Q: What does r2SCAN+rVV10 give for the initially bare amorphous HfO$_{2}$ surface at an adsorbed HBr coverage of 5.0 nm⁻² (1.20 nm² cell) (remark: a rebuilt layer, which a real surface needn't reach; from a provisional projection; one patch of a glass that a learned potential made)?
A: The mean Br-Hf ICOHP (added Br bonded to 2 Hf) is -2.93 eV and the mean Br-Hf bond order ICOBI (added Br bonded to 2 Hf) is 0.49.